Computed values

* SnPb$_{3}$Ge$_{4}$ (Pmm2): LDA (remark: doubtful: it includes the strain energy of another functional's geometry) formation enthalpy 0.23 eV atom⁻¹